Simulation summary

[GGA-PBEsol] MoTi (Cmmm, no. 65): N(E) within ~0.2 eV of EF = 1.213 states/eV per atom, mean carrier speed at the Fermi energy = 4.398 10⁵ m/s
[GGA-PBE] W3Mo (Immm), (010) surface, 6.7 Å film: N(E) within ~0.2 eV of EF = 0.784 states/eV per atom
[GGA-PBE] MnP-type molybdenum monoarsenide(001) slab, 9.7 Å thick film: N(E) within ~0.2 eV of EF = 0.768 states/eV per atom
[GGA-PBEsol] Al2NP (R-3m), (10-10) surface, 3.6 Å film: N(E) within ~0.2 eV of EF = 0.326 states/eV per atom
[PBE+D4] Cu2NI(100) slab (C2, no. 5), 7.0 Å thick film (remark: doubtful: the average over energy may be far from the value at the Fermi level itself, and can even change the other way): N(E) within ~0.2 eV of EF = 0.484 states/eV per atom
[GGA-PBE] Al2Ti4CN (P-3m1, no. 164): N(E) within ~0.2 eV of EF = 0.440 states/eV per atom
[GGA-PBEsol] VTaC2(110) slab (P4/mmm, no. 123), 10.9 Å thick film: N(E) within ~0.2 eV of EF = 0.528 states/eV per atom
[r²SCAN] Ti2CN(10-10) slab (P-3m1, no. 164), 10.4 Å thick film: N(E) within ~0.2 eV of EF = 0.503 states/eV per atom
[GGA-PBEsol] MoW2Ge2Si4 (Fmm2, no. 42): N(E) within ~0.2 eV of EF = 0.123 states/eV per atom, G_Hill = 181.9 GPa, E_Hill = 425.2 GPa, Poisson's ratio (Hill) = 0.169, speed of sound (longitudinal, polycrystalline) = 6.894 km/s, aggregate shear-wave velocity VS = 4.352 km/s
[GGA-PBEsol] Ni4Mn(110) slab (I4/mmm, no. 139), 5.1 Å thick film (remark: doubtful): N(E) within ~0.2 eV of EF = 2.337 states/eV per atom
[GGA-PBEsol] WSiC2 (R3m, no. 160): N(E) within ~0.2 eV of EF = 0.393 states/eV per atom, mean carrier speed at the Fermi energy = 3.451 10⁵ m/s
[GGA-PBEsol] VTiSi4(010) slab (Amm2, no. 38), 5.2 Å thick film: N(E) within ~0.2 eV of EF = 0.729 states/eV per atom
[r²SCAN] NiAs-type nickel bismuthide: N(E) within ~0.2 eV of EF = 0.599 states/eV per atom, mean carrier speed at the Fermi energy = 6.550 10⁵ m/s
[vdW-DF] niobium disulfide (P-3m1, no. 164), two-dimensional crystal, 3-layer: N(E) within ~0.2 eV of EF = 0.690 states/eV per atom
[optB88-vdW] PdPtTe2Se2 (Pm, no. 6): N(E) within ~0.2 eV of EF = 0.427 states/eV per atom
[GGA-PBEsol] HgY (Pm-3m, no. 221): N(E) within ~0.2 eV of EF = 1.173 states/eV per atom, mean carrier speed at the Fermi energy = 3.191 10⁵ m/s
[GGA-PBEsol] ordered Ta0.25Nb0.75(110) slab (Fm-3m, no. 225), 9.3 Å thick film: N(E) within ~0.2 eV of EF = 1.275 states/eV per atom
[DFT-LDA] ordered Sn0.5Ge0.5(0001) slab (R-3m, no. 166), 14.3 Å thick hydrogen-passivated film: N(E) within ~0.2 eV of EF = 0.030 states/eV per atom
[GGA-PBEsol] Nb2WMo2 (R-3m): N(E) within ~0.2 eV of EF = 0.526 states/eV per atom
[BLYP] TiYSi(100) slab (P4/nmm, no. 129), 4.0 Å thick film: N(E) within ~0.2 eV of EF = 0.868 states/eV per atom, degree of spin polarisation around EF = 9.27 %, largest single-site spin moment (m_max) = 0.860 Bohr magnetons
[r2SCAN+rVV10] orthorhombic ruthenium diboride(100) slab, 5.7 Å thick film: N(E) within ~0.2 eV of EF = 0.336 states/eV per atom
[WC] ReTaSi4(100) slab (C2/m, no. 12), 4.0 Å thick film: N(E) within ~0.2 eV of EF = 0.975 states/eV per atom
[GGA-PBEsol] RuHf, film, in (110) orientation,, thickness: approx. 9 Å: N(E) within ~0.2 eV of EF = 0.612 states/eV per atom
[r2SCAN+D3(BJ)-ATM] LaIrP (I41md), (110) surface, 5.8 Å film: N(E) within ~0.2 eV of EF = 0.412 states/eV per atom